Simulation summary

[r²SCAN] PtGeSe in Pca2₁, evaluated at temperature T = 300 K: phonon frequency below which 50% of the heat is carried for a grain size of 100 nm = 70 cm-1, phonon frequency below which 90% of the heat is carried for a grain size of 100 nm = 129 cm-1
[r²SCAN] Ga3PSe3 in Pmn21: high-frequency dielectric constant ε∞ = 7.50, ε_ion = 3.11, index of refraction = 2.74, optical anisotropy Δn = 0.026, reflectance in the transparent region below the gap = 0.216, optical polarizability = 27.1 Å³ per formula unit
[r2SCAN+rVV10] ZnLiPSe₄ in I-4: root mean square atomic displacement (Se, ∥ c, 298 K) = 0.145 angstrom, rms displacement of Se perpendicular to c at 298 K = 0.121 angstrom
[r2SCAN+SOC] BeZnS₂ in I-42d, holes: largest ratio of power factor to scattering time at 300 K = 17 ×10¹⁰ W/(m K² s), largest ratio of power factor to scattering time at 600 K = 50 ×10¹⁰ W/(m K² s), largest ratio of power factor to scattering time at 900 K = 86 ×10¹⁰ W/(m K² s)
[r2SCAN+SOC] α-strontium carbodiimide, electron carriers: Seebeck coefficient α for a doping density of 1e+18/cm³ at 900 K = -585 uV/K, Seebeck coefficient α for a doping density of 1e+19/cm³ at 900 K = -387 uV/K, Seebeck coefficient α for a doping density of 1e+20/cm³ at 900 K = -198 uV/K, Seebeck coefficient α for a doping density of 1e+21/cm³ at 900 K = -59 uV/K
[r²SCAN] PtRhF6 in P-1, at 300 K: lattice contribution to the thermal conductivity along a within one grain of size 100 nm = 8.3 W/m·K, b-axis κph within one 100 nm crystallite = 6.7 W/m·K, phonon thermal conductivity in the c direction inside one 100 nm grain = 10 W/m·K
[r²SCAN] ZrMg₆O₈ in Fm-3m, evaluated at temperature T = 300 K: phonon frequency below which 50% of the heat is carried for a grain size of 100 nm = 115 cm-1, phonon frequency below which 90% of the heat is carried for a grain size of 100 nm = 285 cm-1
[r2SCAN+rVV10] In₂ZnTe₂S₂ in P1, evaluated at temperature T = 300 K: cubic anharmonic force as a percentage of the harmonic force at classical thermal displacements = 20, % of heat-carrying phonon scattering from 4ph processes = 11, wave-like tunneling share of κL in percent = 1
[r²SCAN] alpha-rubidium azide: 1D u_rms(Rb) at 0 K = 0.055 angstrom, 1D u_rms(N) at 0 K = 0.080 angstrom
[r²SCAN] Ag2TeS3 in Cc: elastic stiffness constant C46 = 5.2 GPa
[HSE06+SOC] Sr2Bi3 in Pnna: σcc/τ at zero doping and T = 300 K = 180 ×10¹⁸ per Ω m s, σcc/τ at zero doping and T = 600 K = 180 ×10¹⁸ per Ω m s, σcc/τ at zero doping and T = 900 K = 180 ×10¹⁸ per Ω m s
[r2SCAN+SOC] GaBeCuSe₃ in Cm, electron carriers: Seebeck coefficient α for a doping density of 1e+18/cm³ at 600 K = -439 uV/K, Seebeck coefficient α for a doping density of 1e+19/cm³ at 600 K = -262 uV/K, Seebeck coefficient α for a doping density of 1e+20/cm³ at 600 K = -138 uV/K
[r²SCAN] spinel cobalt(II,III) sulfide, evaluated at temperature T = 300 K: phonon frequency below which 50% of the heat is carried for a grain size of 100 nm = 105 cm-1, phonon frequency below which 90% of the heat is carried for a grain size of 100 nm = 248 cm-1
[r2SCAN+U and HSE06] weberite-type GaNiAg₂F₇: wavenumber of the most intense infrared band = 517 cm-1, integrated IR intensity (strongest peak) = 324 km/mol, ΣI_IR = 2309 km/mol, highest polar LO phonon frequency = 585 cm-1
[r2SCAN+rVV10 and r2SCAN] C₄H₄CuN₃O₃ in Pnma: Fröhlich coupling constant α for electrons = 2.67, polaronic binding energy of a conduction electron = 70 meV, polaron mass for electrons = 3.0 m_e, Fröhlich polaron coupling constant for holes = 5.44, stabilisation energy of the hole polaron = 153 meV, average LO phonon energy = 25 meV
[r2SCAN+rVV10] Bi₄Mg₅Ca in P-3m1, evaluated at temperature T = 300 K: phonon frequency below which 50% of the heat is carried for a grain size of 100 nm = 44 cm-1, phonon frequency below which 90% of the heat is carried for a grain size of 100 nm = 121 cm-1
[r2SCAN+U] MnCoSm₂O₆ in P2₁/c: shortest Mn–O bond length = 1.91 angstrom, shortest Co–O bond length = 2.04 angstrom, shortest Sm–O bond length = 2.32 angstrom
[r²SCAN] Mg₅BaSi₃ in Cmcm, evaluated at temperature T = 300 K: cubic anharmonic force as a percentage of the harmonic force at classical thermal displacements = 20, % of heat-carrying phonon scattering from 4ph processes = 10, wave-like tunneling share of κL in percent = 21
[r²SCAN] InNi₂La in Pmma: Tc assuming an effective Coulomb repulsion μ* of 0.10 = 0.38 K, Tc assuming an effective Coulomb repulsion μ* of 0.16 = 0.00 K
[HSE06+SOC] MgSnSb2 in I-42d: 600 K conductivity-to-relaxation-time ratio (undoped) = 0.00060 ×10¹⁸ per Ω m s, 900 K conductivity-to-relaxation-time ratio (undoped) = 0.022 ×10¹⁸ per Ω m s
[r2SCAN+rVV10] In₂Ba₃As₄ in C2/m: 1D u_rms(Ba) at 0 K = 0.043 angstrom, 1D u_rms(In) at 0 K = 0.042 angstrom, 1D u_rms(As) at 0 K = 0.046 angstrom
[r²SCAN] Cu₄La₄O₄SeS₃ in P4mm (remark: signs depend on the cell's orientation): piezoelectric coefficient e15 = 0.15 C/m², piezoelectric coefficient e31 = 0.08 C/m², piezoelectric coefficient e33 = 0.06 C/m²
[r2SCAN+SOC] ordered Mg₀.₂₅Hg₀.₇₅Te in P-43m (remark: The undoped crystal's own electrons and holes change the coefficient by 10 μV/K or more up to 10¹⁸ per cm³ at 300 K, up to 10¹⁹ at 600 K and up to 10¹⁹ at 900 K, and the second set's often at heavier doping and lower temperature too. Those values, of which some even have their sign reversed, hang on the gap, and on giving electrons and holes the same relaxation time. r2SCAN usually makes a gap too narrow. HSE06 gives these bands a gap of 0.48 eV): intrinsic charge-carrier density (ni, 300 K) = 6.2e+16 cm^-3, intrinsic charge-carrier density (ni, 600 K) = 9.1e+17 cm^-3, intrinsic charge-carrier density (ni, 900 K) = 3.3e+18 cm^-3
[HSE] Cu₂SmLiP₂ in P-3m1, holes: largest ratio of power factor to scattering time at 300 K = 4.8 ×10¹⁰ W/(m K² s), largest ratio of power factor to scattering time at 600 K = 16 ×10¹⁰ W/(m K² s), largest ratio of power factor to scattering time at 900 K = 29 ×10¹⁰ W/(m K² s)